{"compound": "amorphous SiO2 with 4.1 OH per nm²", "system": "band of the Si-O stretch of OH bonded to Si (the lower in wavenumber of 2 such; one mode per cell) at the reacting site before the step O-H* + O-SiCl3* → (O)2SiCl2* + HCl (earlier: SiCl4 binds at O-H and loses Cl as HCl), 1.5 nm² cell", "method": "rev-vdW-DF2", "remark": "not checked against measurements; one small patch, and a learned potential made the glass", "IR intensity per cell with the field normal to the surface [km/mol]": 9.5}
{"compound": "otherwise hydrogen-terminated Si(110) surface", "system": "band of the torsion of SiH bonded to Ge (mixed with the bend of H bonded to two Si; one mode per cell) at the reacting site after the step SiH3* → SiH* + H2(g) (at two bonded surface atoms (Ge-SiH3 and Ge-H)), lateral cell size 1.3 nm²", "method": "r2SCAN+rVV10", "remark": "not checked against measurements; the product may have lower forms", "IR intensity per cell with the field normal to the surface [km/mol]": 1.7}